| compound | symmetry | theory | D(E<sub>F</sub>) [per eV per atom] |
|---|---|---|---|
| V5B2P | I4/mcm | r²SCAN | 0.26 |
| intermetallic V<sub>4</sub>Al<sub>41</sub> | F-43m, #216 | r²SCAN | 0.39 |
| terbium dialuminide | Fd-3m, #227 | r²SCAN | 0.73 |
| intermetallic TiVIn<sub>2</sub> | P4/mmm, #123 | r²SCAN | 0.61 |
| AlGe | Cm | r²SCAN | 0.19 |
| intermetallic Ti<sub>3</sub>Fe<sub>4</sub>Al | P4/mmm, #123 | r²SCAN | 0.35 |
| Ir<sub>2</sub>O<sub>2</sub>F<sub>3</sub> | C2/c, #15 | r²SCAN | 0.34 |
| ZrNi6Al6 | Immm | r²SCAN | 0.48 |